compound  space group  case  functional  remark  result
Cs₂ZrBr₅Cl  I4mm  -  DFT (r2SCAN)  doubtful  electron effective mass m* 1.75 mₑ
YLuSn  P4/nmm  -  PET-OMAD-S (machine-learned potential)  -  elastic modulus C44 27.58 GPa; ν_H 0.281; polycrystalline longitudinal sound velocity 3.575 km s⁻¹; transverse acoustic velocity v_T in polycrystalline form 1.972 km s⁻¹; Debye temperature derived from elastic moduli 218.3 K
Gd₂AgZn  P4/mmm  (001) biaxial strain, ε_∥ = +2%, ε_⊥ = 0  optB88-vdW+U+SOC  -  density of states N(E) averaged over approximately E_F ± 0.2 eV 0.736 states/eV per atom; maximum spin magnetic moment on a single atom 6.980 μ_B; largest magnitude of the atomic orbital moment μ_L 0.005 μ_B
YGa₃  Pm-3m  under biaxial strain of -1% in the (001) plane  DFT (r2SCAN)  -  lowest Γ-point phonon frequency excluding acoustic modes (imaginary reported as negative) 74.51 cm^-1